{"compound": "amorphous Si3N4 film surface with NH2 and NH site densities of 4.3 and 4.3 nm⁻², respectively", "system": "reaction N-H* + Ru(tmm)(CO)3 → N-Ru(CO)3(tmm·H)* (Ru(tmm)(CO)3 = tricarbonyl(trimethylenemethane)ruthenium) at a full inhibitor layer of acetic acid (bound by AcOH + NH2* → C2H3O2* + NH3; 4.3 per nm²), 1.16 nm² supercell", "method": "r²SCAN+rVV10", "remark": "one patch of a glass that a learned potential made; other bonds change too; the slab has a lower form", "transition-state Bader charge of the reacting N atom [e]": -1.80, "transition-state Bader charge of the reacting H atom [e]": 0.38, "transition-state Bader charge of the reacting Ru atom [e]": 0.91, "transition-state Bader charge of the reacting C atom [e]": -0.32}